When a pair made of a beryllium dopant on a gallium site and the nitrogen vacancy in gallium nitride (GaN) (charge +1, spin 1/2, about C3v symmetry, nucleus: Ga with 4 N at 1.94 to 1.95 Å, 3.22 Å from the atom with the most spin) is calculated with r²SCAN on HSE06 geometries (remark: this charge is never the stable one), the e²qQ/h for ⁶⁹Ga is -3.43 MHz and the Voronoi spin population of the atom is 0.002 electrons.
When a pair made of the oxygen vacancy and the oxygen vacancy in β-Ga2O3 (C2/m, No. 12) (charge +1, spin 1/2, on the O site with 3 Ga at a mean 1.91 Å and the O site with 3 Ga at a mean 1.87 Å, about C1 symmetry, nucleus: Ga with 4 O at 1.83 to 1.91 Å, 5.79 Å from the atom with the most spin) is calculated with PBEsol on HSE06 geometries (remark: this charge is never the stable one), the e²qQ/h for ⁶⁹Ga is 21.9 MHz and the Voronoi spin population of the atom is 0.006 electrons.